Q: What does scalar-relativistic r2SCAN give for an isolated pair of neutral Al and Mo atoms (lowest electronic state found)?
A: The E_HOMO at R = 0.5 Å is -4.32 eV, the E_HOMO at R = 0.6 Å is -3.72 eV, the E_HOMO at R = 0.7 Å is -3.79 eV, the E_HOMO at R = 0.8 Å is -3.48 eV, the E_HOMO at R = 0.9 Å is -3.81 eV and the E_HOMO at R = 1 Å is -4.23 eV.

Q: What does LAK with a full core hole on r2SCAN geometries give for an O atom (neighbours Ga at 1.89 Å (which has 4 O), Ga at 2.05 Å (5 O), In at 2.32 Å (5 O), In at 2.35 Å (5 O); 2.8 Å from the defect) at an O vacancy (charge 0; the missing O was bonded to 3 In and 1 Zn; nearest metals Zn at 1.6 Å, In at 1.6 Å, In at 2.3 Å, In at 2.5 Å and Ga at 3.6 Å) in amorphous-phase InGaZnO4 (1 eV broadening, energy scale calibrated to ZnO's measured peak) (remark: not checked against measurements; a learned potential made the glass)?
A: The O K-edge XANES peak height (absolute cross section, peak 1 of 2) is 1.29 Mb and the cross section at the 2nd of 2 maxima in the O K-edge NEXAFS is 0.65 Mb.

Q: What does GGA-PBEsol give for a (110) superlattice of rutile TiO2 and ZrO2 (1 and 1 cation planes in turn, stress-free, space group Pc, the ideal rutile cell's axes a ≤ b) (remark: the same calculation in r2SCAN+rVV10 missed its lab check; the cell is polar, so this may be a frozen ferroelectric's response; undoped rutile TiO2 comes out much too soft)?
A: The frequency of the soft mode polarized along a is 170 cm-1, the soft phonon frequency for polarization along b is 170 cm-1, the c-axis soft-mode frequency is 68 cm-1, the soft-mode fraction of the ionic dielectric constant along a is 0.45, the Δε_soft/ε_ion along b is 0.45 and the fraction of the c-axis ionic permittivity due to the soft mode is 0.35.

Q: What does transition-state theory on rev-vdW-DF2//r2SCAN+rVV10 give for the reaction Ru(dmbd)(CO)3 → Ru(dmbd)(CO)2* + CO* (Ru(dmbd)(CO)3 = tricarbonyl(2,3-dimethylbutadiene)ruthenium) on Mo(110) + (2×1)-O(3-fold hollow) at θ = 1/2 (1.12 nm² cell, gas at 10 Pa) (remark: this method missed its lab check on sticking probabilities; includes a rearrangement of the surface; the product can fall back, so it assumes a further step that takes 1 s; the product is barely a minimum)?
A: The log10 of the net rate per site in s⁻¹ at 150 °C, for this reaction in the absence of competing ones is -2.0, the log10 of the net rate per site in s⁻¹ at 250 °C, for this reaction in the absence of competing ones is -1.5, the log10 of the net rate per site in s⁻¹ at 350 °C, for this reaction in the absence of competing ones is -2.4 and the log10 of the net rate per site in s⁻¹ at 450 °C, for this reaction in the absence of competing ones is -4.3.

Task: estimate the r2SCAN+rVV10 result for a surface Hf atom (bonded to 6 O, and to N of the adsorbate; 1.6 Å below the adsorbate-free surface's top heavy atom) beside intact adsorbed pyridine on surface-hydroxylated m-HfO2(-111) (2.3 OH_t and 2.3 OH_br per nm²) (coverage 0.76 per nm²).
Answer: min. Hf-O bond distance 2.05 Å, max. Hf-O bond distance 2.23 Å and Hf–N bond length to the adsorbate 2.41 Å

Task: estimate the scalar-relativistic r2SCAN result for the Te + Xe system (two neutral atoms in free space) (lowest electronic state found, spin-unrestricted).
Answer: ⟨S²⟩(R = 0.8 Å) 6.01, ⟨S²⟩(R = 0.9 Å) 1.01, ⟨S²⟩(R = 1 Å) 0.00, ⟨S²⟩(R = 1.1 Å) 0.00, ⟨S²⟩(R = 1.2 Å) 0.00 and ⟨S²⟩(R = 1.3 Å) 0.00

Task: estimate the B2GP-PLYP-D3(BJ)//ωB97X-D3(BJ) result for the gas-phase dissociation SiH3(NsBu2) → SiH3 + NsBu2 (remark: not checked against measurements).
Answer: 0 K bond dissociation energy 3.69 eV

Q: What does r2SCAN+rVV10 give for a freestanding (110)-oriented tetragonal Hf0.5Zr0.5O2 (P42/nmc) thin film with a thickness of 6 cation layers (indexed on a 3.6 × 3.6 × 5.2 Å cell, Hf and Zr in alternate planes, with 2 HF taken up on each face per 26 Å² cell) (remark: not checked against measurements; it may have no barrier to the lower form; only metastable)?
A: The eff. coordination no., cation layer 1 from the surface, avg. of both faces is 7.6, the eff. coordination no., cation layer 2 from the surface, avg. of both faces is 6.3 and the eff. coordination no., cation layer 3 from the surface, avg. of both faces is 6.8.

Task: estimate the r²SCAN result for Mg_Si–Si_N in β-Si3N4 (charge -2, C1 but nearly Cs symmetry, local vibrational mode: the highest of 4 found about its light atoms, mostly of atoms other than the defect's Mg) (remark: further local modes may be missing).
Answer: harmonic frequency ω 1213 cm-1 and harmonic vibrational frequency with one ¹⁴N atom 1.88 Å from the defect's Mg replaced by ¹⁵N 1182 cm-1

Task: estimate the HISS result for a Ru_Ga center in GaN (net spin 1 μB at charge +2 and 0 μB at charge +1) (remark: such values missed their lab check).
Answer: vertical emission energy for radiative electron capture at charge state +2 2.91 eV, Franck-Condon photoionization energy for electron release from charge +1 3.99 eV, vertical PL energy, valence band hole captured by the defect at q = +1 0.07 eV and vertical optical transition energy for hole ionization at q = +2 1.15 eV

Q: What does DD-PBE0 on r2SCAN geometries give for interstitial Ge in amorphous SiO2 (charge 0, mean over cells) (remark: not checked against measurements; a learned potential made the glass; an electronic state is unsure)?
A: The activation barrier for moving 10 Å from the ground-state site is 2.14 eV.

Task: estimate the RPBE//rev-vdW-DF2 result for CH3CHCH2* ⟶ CH2CHCH2* + H* at the Si-terminated (011) facet of IrSi (lattice constants b < a < c).
Answer: activation energy from the adsorbed reactant 0.56 eV and apparent activation energy relative to the gas-phase reactant 0.32 eV

Q: What does r²SCAN give for slip by 1/2[1-10] on (111) in CdTe (F-43m) (in the shuffle set, with 10×10²⁰ free electrons per cm³) (remark: not checked against measurements)?
A: The γ_usf with in-plane atomic positions held fixed and relaxation along the plane normal is 349 mJ/m², the normalised shear displacement at the peak of the γ-line, out-of-plane relaxation only is 0.5 and the maximum restoring stress, relaxation along the plane normal only is 2.53 GPa.

Task: estimate the r²SCAN result for the F-43m GaAs host with zinc incorporated at 3.12% of the gallium lattice positions (6.9×10²⁰ cm⁻³) (periodic array of neutral dopants, at the undoped r2SCAN lattice) (remark: not checked against measurements).
Answer: theoretical lattice-strain contribution to the doping-induced band gap change 0.009 eV

Q: What does r2SCAN + Landauer transport give for the asymmetric 46.4° grain boundary (12 -11 5)/(16 -3 -5) (Σ29) in L12 Al3Sc (remark: this method missed its lab check on pure metals' clean boundaries)?
A: The RA is 1.84 fΩ m², the mean reflection coefficient for electrons arriving from the (12 -11 5) grain is 50.7 %, the mean reflection coefficient for electrons arriving from the (16 -3 -5) grain is 51.8 % and the Landauer conductance divided by cross-sectional area is 0.2793 ×10¹⁵ S/m².

Task: estimate the r2SCAN-D4//ωB97X-D3(BJ) result for the gas-phase dissociative ionization e⁻ + B(allyl)Cl2 → B(allyl)Cl + Cl⁺ + 2 e⁻ (remark: not checked against measurements).
Answer: thermochemical threshold at 0 K 17.35 eV

Task: estimate the ωB97M-V//ωB97X-D3(BJ) result for the gas-phase reaction COBr⁻ (weakly bound complex) → CO + Br⁻ (remark: not checked against measurements).
Answer: energy change on dissociation at 0 K 0.13 eV

Q: What does r2SCAN+rVV10 on rev-vdW-DF2 geometries give for single Pd adatom on a free-standing pristine 1H-TaS2 monolayer (remark: this method missed its lab check; noisy, as this method makes the sheet falsely magnetic)?
A: The Eb at the lowest-energy site, relative to the free atom (positive = bound) is 3.15 eV and the transition-state energy for penetration relative to the free atom is 0.33 eV.

Task: estimate the r2SCAN+rVV10 result for an isolated slab with 8 metal-atom layers built from bulk ferroelectric Pca21 ZrO2 in the (101) orientation (polar axis c, with 1 × (O replaced by 2 Cl) on each face per 37 Å² cell, faces named by its polarization as cut) (remark: not checked against measurements; the film left that phase as it relaxed, and what it became depends on the search).
Answer: distance between cation planes 7 and 8, counting from the positively polarised side 1.537 Å

Task: estimate the CCSD(T)//PBE0-D3(BJ) result for the gas-phase reaction Al(iPr)3 + NH3 → Al(iPr)2(NH2) + C3H8 (remark: not checked against measurements).
Answer: ΔH_298K for the reaction -121.1 kJ mol⁻¹

Task: estimate the LDA on rescaled PBEsol geometries result for B-steps, running along a close-packed direction with triangular microfacets, on the (111) surface of Rh (Fm-3m) (unreconstructed, one layer high, from the vicinal (775) surface with terraces 14.6 Å wide) (remark: the same calculation in r2SCAN+rVV10 missed its lab check).
Answer: ledge formation energy per edge repeat unit 553 meV and ledge energy per unit length 208.2 meV/Å

Q: What does r2SCAN+rVV10 give for the reaction Hf(NO3)4 → Hf(NO3)3* + NO3* on amorphous TiO2 with 4.1 OH per 100 Å² of surface (1.46 nm² cell) (remark: this method missed its lab check on barriers; a lower path may exist; one patch of a glass that a learned potential made)?
A: The activation energy from the adsorbed state is 0.74 eV and the transition-state energy relative to the separated reactants is -1.08 eV.

Q: What does CCSD(T)//PBE0-D3(BJ) give for the gas-phase reaction AlH2(iBu) → AlH + isobutane (remark: not checked against measurements)?
A: The ΔH_298K for the reaction is 100.0 kJ mol⁻¹.

Q: What does scalar-relativistic r2SCAN give for the O + Ca system (two neutral atoms in free space) (lowest electronic state found, classical scattering by the repulsive part of the potential, O striking Ca at rest, by laboratory energy) (remark: not checked against measurements)?
A: The cross-section for nuclear stopping at an energy of 140 eV is 117 eV Å², the cross-section for nuclear stopping at an energy of 420 eV is 209 eV Å², the cross-section for nuclear stopping at an energy of 1399 eV is 319 eV Å² and the cross-section for nuclear stopping at an energy of 4198 eV is 381 eV Å².